Calculated properties

Q: What does optB88-vdW//rev-vdW-DF2 give for the N2H4 adsorbate on Mo(110) precovered with ethylcyclopentadienyl at an areal density of 2.3 nm⁻² (1.75 nm² cell) (remark: the same calculation in rev-vdW-DF2 missed its lab check on clean surfaces; the clean surface's cell may differ in width)?
A: The weakening of adsorption relative to the clean surface (positive if weaker) is 0.76 eV.

Q: What does RPBE//rev-vdW-DF2 give for CH3CHOH/Ru(0001) precovered with dmbd at a density of 1.3 nm⁻² (1.59 nm² cell, dmbd: 2,3-dimethylbutadiene) (remark: the same calculation in rev-vdW-DF2 missed its lab check on clean surfaces; the clean surface's cell may differ in width)?
A: The weakening of adsorption relative to the clean surface (positive if weaker) is 0.32 eV.

Task: estimate the optB88-vdW//rev-vdW-DF2 result for Ir(EtCp)(chd) adsorbed on Ir(111) precovered with 3.7 NH per nm² (1.61 nm² cell, chd: 1,3-cyclohexadiene) (remark: the same calculation in rev-vdW-DF2 missed its lab check on clean surfaces; the layer has a lower arrangement that the search missed; the search may have missed a lower arrangement of the layer; it binds differently on the clean surface).
Answer: weakening of adsorption relative to the clean surface (positive if weaker) 0.25 eV